Calculated properties

Crystal	Symmetry	Case	Theory	Result
monoclinic BaCuN	C2/c	(001)-oriented surface, outermost layer Ba, subsurface N	r²SCAN	electron work function 2.39 eV
rhombohedral ZnSnF$_6$ (zinc hexafluorostannate)	R$\bar{3}$	Zn-on-Sn antisite	DD-RSH-CAM	(1−/2−) defect level above the top of the valence band 5.35 eV; (1−/2−) defect level below the bottom of the conduction band 5.40 eV